According to r2SCAN with HSE06 band edges, O substituting for N (O$_\text{N}$) in BaSi$_7$N$_{10}$ (Pc) (on the 2a site, fractional coordinates 0.22, 0.16, 0.34) has an emission FWHM at 300 K for hole capture in charge state -1 of 0.82 eV.